DFT results

Formula & Space group & Theory & Formation enthalpy [eV per atom] \\
\hline
KSnSiH & P3m1 & r2SCAN & -0.18 \\